Calculated properties

compound; method; convex hull distance ΔE_hull [meV/atom]; ρ [g/cm³]; ΔHf (incl. SOC) [eV/atom]
double perovskite Ca2CrSbO6; r2SCAN+U; 0.0; 5.06; -2.634